Calculated properties

FeVS4 (I-4) by r2SCAN → net spin moment 0.00 μ_B/atom
Ni4RuTa3Te4 (P2/m) by r²SCAN+rVV10 → D_calc 10.06 g cm⁻³, cohesion energy 5.47 eV/atom, total DOS at the Fermi energy 0.417 per eV per atom
CuMn2O3 (Cm) by r²SCAN+U → enthalpy of formation -1.63 eV/atom
Ca2NiAg (C2/m) by r2SCAN (remark: the magnetic order is undecided) → net spin moment 0.02 μ_B/atom
Ti3B2 (C2/m) by r2SCAN → volume per atom 12.0 A^3/atom
4H hexagonal perovskite barium rhodate by PBEsol → elastic shear modulus 54 GPa, modulus of elasticity in tension 141 GPa
CuIn2GaO5 (C2/m) by r2SCAN → D_calc 6.30 g cm⁻³, cohesion energy 4.52 eV/atom
La5Rh3Se2(10-13) surface (P-3m1) by r2SCAN → surface energy 0.76 J m-2